At the DFT-LDA level, CaSb4 (space group P21/c) (remark: doubtful: it relaxed to a cell whose proportions differ from the given one's by over 8%) shows a volume of 33 Å³ per atom.
At the DFT (PBEsol) level, NiPtTe10 (space group C2/m) (-2% biaxial strain in the (001) plane) shows a volume of 27 Å³ per atom.